Simulation summary

According to a mean-field microkinetic model on optB88-vdW//rev-vdW-DF2 (worse than guessing on published processes), thermal ALD of Rh on Rh(111) from Rh(EtCp)(chd), then O2, then NH3 (doses: 10 Pa for 2 s then 100 Pa for 10 s then 100 Pa for 10 s, with 5 s purges, chd: 1,3-cyclohexadiene) (remark: this model missed its lab check; depends on steps whose barriers are unknown; the model has no sink for the precursor's carbon, so any that stays limits growth; self-limited growth) has a net growth per cycle of rhodium at a deposition temperature of 200 °C of 2.7 atoms/nm², a net growth per cycle of rhodium at a deposition temperature of 300 °C of 2.7 atoms/nm² and a net growth per cycle of rhodium at a deposition temperature of 400 °C of 1.5 atoms/nm².